Simulation summary

Task: estimate the PET-OMat-S (machine-learned potential) result for orthorhombic Sn3SiC in Ima2.
Answer: volume 21.1 Å³ per atom

Task: estimate the r²SCAN+rVV10 result for trigonal TiZrTaSe6 in P3m1 (+3% biaxial strain in the (0001) plane, other dimensions held).
Answer: mean distance to the nearest neighbour 2.637 Å, shortest distance from Ta to its first shell of neighbours 2.639 Å and longest distance from Ta to its first shell of neighbours 2.640 Å

Q: What does HSE06 give for perovskite potassium trifluoromagnesate in Pm-3m?
A: The theoretical band gap is 9.65 eV.

Task: estimate the r²SCAN result for hexagonal Ca3Ag3SbP2 in P-6 (remark: without LO-TO splitting).
Answer: highest zone-center phonon 240 cm⁻¹